Computed values

[rev-vdW-DF2] Al(Me-amd)I adsorbed on Al/Ni-terminated NiAl(110), Me-amd: N,N'-dimethylacetamidinate: d_min(Al–Ni), adsorbate Al to surface Ni = 2.42 Å, shortest Al_ads–Al_surf distance = 2.79 Å, d_min(N–Al), adsorbate N to surface Al = 2.23 Å, d(Al–N) in the adsorbate = 1.99 Å, r_max(C–N), adsorbate-internal bonds = 1.47 Å, d(Al–C) in the adsorbate = 2.44 Å